Task: estimate the PBE0-D3(BJ)//ωB97X-D3(BJ) result for the gas-phase dissociative ionization e⁻ + ZrCpMe3 → ZrCpMe2⁺ + CH3 + 2 e⁻ (remark: not checked against measurements).
Answer: thermodynamic energy threshold E_thr at 0 K 8.84 eV